a-Si3N4 with 4.3 NH2/nm² and 4.3 NH/nm², reaction [C11H19O2]* + MoCl5 → Cl* + [C11H19O2]MoCl4 at a full inhibitor layer of 2,2,6,6-tetramethyl-3,5-heptanedione (enol) (bound by Hthd + NH2* → C11H19O2* + NH3; 1.7 per nm²), less one molecule per cell,, 1.16 nm² cell; rev-vdW-DF2//r2SCAN+rVV10 (remark: not checked against measurements; its edge-sharing tetrahedra may be unusually reactive; its electronic state is in doubt; one patch of a glass that a learned potential made; the reference layer relaxed to a lower form; the slab has a lower form); reaction energy (from the separated reactants to the adsorbed products): -0.29 eV
α-cristobalite SiO2(101) with a surface Si-H density of 4.9 nm⁻², reaction Si-H* + aniline → Si-NHPh* + H2, 1.63 nm² cell; ωB97M-V//r2SCAN+rVV10 (remark: not checked against measurements); reaction energy (from the separated reactants to the adsorbed products): -0.85 eV; reaction energy (from the separated reactants to the separated products): -0.78 eV; desorption energy of the gaseous product: 0.06 eV
elementary step CH3CHCH* → CH3CCH* + H* at the Al/Ni-terminated (110) surface of NiAl; optB88-vdW//rev-vdW-DF2 (remark: not checked against measurements); reaction energy (each species adsorbed separately): -0.23 eV
clean copper (111) surface, reaction BuCN → C5H8N* + H* (by C-H scission; BuCN = pentanenitrile), 0.88 nm² cell; optB88-vdW//r2SCAN+rVV10 (remark: not checked against measurements); reaction energy (from the separated reactants to the adsorbed products): 0.10 eV
conversion of the ring species cyclo[CH2CH2CH2CH2CH2CH]* to cyclo[CH2CH2CH2CH2CHCH]* with release of H* onto Mo(110); r2SCAN+rVV10//rev-vdW-DF2 (remark: not checked against measurements); reaction energy (each species adsorbed separately): -0.88 eV
H2(a) → 2 H(a) over Rh(111); optB88-vdW//rev-vdW-DF2 (remark: not checked against measurements); reaction energy (each species adsorbed separately): -0.53 eV
CF2CO(ads) → CF2(ads) + CO(ads) on Ir(211); rev-vdW-DF2 (remark: not checked against measurements); reaction energy (each species adsorbed separately): -1.67 eV
a-Si2N2O (NH2: 1.7 nm⁻², OH: 3.4 nm⁻², NH: 3.4 nm⁻²), reaction O-H* + PH3 → O-PH2* + H2, 1.18 nm² cell; ωB97M-V//r2SCAN+rVV10 (remark: not checked against measurements; its edge-sharing tetrahedra may be unusually reactive; one patch of a glass that a learned potential made; the gaseous product is hardly bound there; the slab has a lower form); reaction energy (from the separated reactants to the adsorbed products): 0.25 eV
Al(C2H5)2Cl* → Al(C2H5)Cl* + C2H5* on the Al-terminated γ-TiAl (110) surface; r2SCAN+rVV10//rev-vdW-DF2 (remark: this method puts whole depositions too far uphill; the slab's lower magnetic state isn't used); reaction energy (each species adsorbed separately): 0.06 eV
otherwise clean Ge(001)-2×1, reaction H* + H* → H2(g) (recombinative desorption) at neighbouring atoms of two dimers in one row (Ge-H and Si-H), 2.56 nm² cell; r2SCAN+rVV10 (remark: not checked against measurements); reaction energy (to the separated products): 1.38 eV; reaction energy (to the adsorbed products, before desorption): 1.44 eV
reaction SiCH3* → CH3* + Si* on Si-terminated CoSi2(111) precovered with 16.1 Si per nm², 1.12 nm² cell; optB88-vdW//rev-vdW-DF2 (remark: not checked against measurements); reaction energy (each species adsorbed separately): -0.29 eV
reaction chain-C6* → CCCCC* + C* on Al/Ir-terminated IrAl(110), chain-C6: a chain of bare carbon atoms; r2SCAN+rVV10//rev-vdW-DF2 (remark: not checked against measurements); reaction energy (each species adsorbed separately): 0.58 eV
otherwise clean Si(001)-2×1, reaction GeH3* → GeH2* + H* (decomposition of an adsorbed fragment; the group's H moves to a surface Si atom that is three or more bonds from its site, and its Ge atom bonds to a surface Si atom that is two bonds from its site) at the two atoms of one dimer (Si-GeH3 and Si-H), 2.36 nm² cell; RPBE//r2SCAN+rVV10 (remark: not checked against measurements; the path was followed in a higher electronic state); reaction energy: -0.44 eV
clean ruthenium (0001) surface, reaction C4H7O2* → C4H7O* + O* at a full inhibitor layer of butanoic acid (bound by nPrCOOH → C4H7O2* + ½ H2; 6.3 per nm²), 1.57 nm² cell; rev-vdW-DF2//r2SCAN+rVV10 (remark: r2SCAN+rVV10 missed its lab check on layers' densities and losses; the products may lie far above their lowest places); reaction energy (to the adsorbed products): 0.97 eV
hydroxylated m-ZrO2(-111) (4.5 bridging OH nm⁻²), reaction O-H* + O-Zr(NEtMe)3* → (O)2Zr(NEtMe)2* + HNEtMe (later ligand exchange; following O-H* + Zr(NEtMe)4 → O-Zr(NEtMe)3* + HNEtMe; the grafted Zr is bonded to two O of the surface), 1.33 nm² cell; ωB97M-V//r2SCAN+rVV10 (remark: not checked against measurements); reaction energy (to the separated products, at the best site found): 0.92 eV; reaction energy (to the adsorbed products, before desorption): 0.73 eV
the reaction WH2Cp2* → WH2(Cp)* + (Cp)* on W(110); optB88-vdW//rev-vdW-DF2 (remark: this method puts whole depositions too far uphill); reaction energy (each species adsorbed separately): -0.30 eV
reaction Sc(MeCp)3* + H* → Sc(MeCp)2* + MeCpH* on Al/Sc-terminated Al3Sc(111), MeCpH: 1-methylcyclopentadiene; rev-vdW-DF2 (remark: this method puts whole depositions too far uphill); reaction energy (each species adsorbed separately): 0.02 eV
the reaction C2H6* → 2 CH3* on Al/Co-terminated CoAl(110); rev-vdW-DF2 (remark: not checked against measurements); reaction energy (each species adsorbed separately): -0.18 eV
amorphous Al2O3 with 7.2 OH per nm², reaction Mo(CO)6 → Mo(CO)5* + CO at a full inhibitor layer of ethanol (bound by EtOH + OH* → C2H5O* + H2O; 5.4 per nm²), less one molecule per cell,, 1.11 nm² cell; r2SCAN+rVV10 (remark: not checked against measurements; one patch of a glass that a learned potential made; the slab has a lower form); reaction energy (from the separated reactants to the adsorbed products): 1.94 eV
dissociation of adsorbed C2H4 into adsorbed CH2CH and an adsorbed H atom on Si-terminated IrSi(011) (axes b < a < c); RPBE//rev-vdW-DF2 (remark: not checked against measurements); reaction energy (each species adsorbed separately): 0.21 eV
SiOCN (amorphous, 11 at% H, model formula Si40O40N18C10H14), reaction Si-C + NH3 → Si-NH2 + H-C of one molecule with one Si-C bond, mean over 3 typical bonds; r2SCAN+rVV10 (remark: this method missed its lab check on reaction energies; the glass is a bond-switching model); reaction energy (from the free gas and the empty glass, negative if favourable): 0.57 eV
amorphous TiSi2O6, reaction Ti-O + H2O → Ti-OH + H-O of one molecule with one Ti-O bond, mean over 3 typical bonds; PBE0-D3(BJ) on r2SCAN+rVV10 geometries (remark: the same calculation in r2SCAN+rVV10 missed its lab check on reaction energies; a learned potential made the glass; the search is unsure in glasses with a metal; at some sites the attacked bond doesn't fully break); reaction energy (from the free gas and the empty glass, negative if favourable): 0.13 eV
the reaction Mo(NH2)Cl* → MoCl* + NH2* on Mo/N-terminated β-Mo2N(001); rev-vdW-DF2 (remark: this method puts whole depositions too far uphill; the program warned about an electronic state); reaction energy (each species adsorbed separately): 0.68 eV
reaction SiH4* + I* → SiH3* + HI* on Si-terminated ZrSi2(021) (axes c < a < b); rev-vdW-DF2 (remark: not checked against measurements); reaction energy (each species adsorbed separately): 0.61 eV